First-principles data

Compound  Symmetry  Case  Functional  Remark  Result
K2FBr  Amm2  at 8 GPa  AM05  -  calculated band gap 4.25 eV
BaCaTi2O6  Amm2  -1.5% biaxial strain in the (001) plane  PET-MAD-S 1.6 (machine-learned potential)  -  volume 12.0 Å³ per atom
hexagonal boron nitride  -  -1% uniaxial strain along [11-20]  rev-vdW-DF2  -  mean electron mass 0.53 electron masses
fluorite-type magnesium difluoride  -  -1% uniaxial strain along [110]  PBE  -  energy relative to the unstrained cell 0.145 meV/atom; uniaxial stress, positive in tension -0.322 GPa
LaSc$_{3}$O$_{6}$  No. 156  -  PBEsol  -  mean electron mass 1.24 electron masses
Sb$_{3}$B$_{5}$As$_{8}$  No. 6  -  PET-MAD-S 1.6 (machine-learned potential)  -  shear modulus (Hill average) 18.02 GPa; Young's modulus (Hill average) 44.87 GPa; Poisson's ratio (Hill average) 0.245; longitudinal speed of sound in a polycrystal 3.249 km/s; transverse speed of sound in a polycrystal 1.888 km/s; elastic Debye temperature 226.4 K
CuIn$_{2}$SbS$_{2}$  No. 119  -  PBEsol  without LO-TO splitting  top optical phonon 285 cm⁻¹
Sc$_{5}$InN$_{6}$  No. 65  +1.5% biaxial strain in the (100) plane  PBE  -  mean electron mass 0.28 electron masses
Ca$_{2}$In$_{2}$O$_{5}$  No. 15  -  HSE06  -  calculated band gap 2.50 eV
Lu2YSc3O9  P3m1  -  PBEsol  -  volume 11.8 Å³ per atom
Zn$_{4}$ZrP$_{2}$As$_{2}$  No. 123  +2% biaxial strain in the (001) plane  PBEsol  -  density of states within about 0.2 eV of the Fermi level 0.164 states/eV per atom; energy relative to the unstrained cell 6.973 meV/atom; mean in-plane stress, positive in tension 2.965 GPa
caesium cadmium triiodide  No. 221  -  PBEsol  -  bulk modulus 23 GPa